Simulation summary

Task: estimate the HSE06 result for V_O near the nitrided SiO2/polar-face 4H-SiC interface (1.5 Å into the amorphous SiO2 from interface 2, the C face, (000-1), of 4H-SiC against nitrided SiO2, at a site bonded to 2 Si) (remark: one site in one model; shallow levels aren't counted).
Answer: q(EF = E_VBM), 4H-SiC 2 e and thermodynamically stable charge state with the Fermi level at the 4H-SiC CBM 0.00 e

Task: estimate the HISS result for the H interstitial near the Al2O3/4H-SiC(0001) interface (2.0 Å into the amorphous Al2O3 from interface 1, the Si face, (0001), of 4H-SiC against Al2O3, bonded to 1 O at charge +1, bonded to 2 Al at charge -1) (remark: one site in one model; shallow levels aren't counted).
Answer: q(EF = E_VBM), 4H-SiC 1 e and thermodynamically stable charge state with the Fermi level at the 4H-SiC CBM -1 e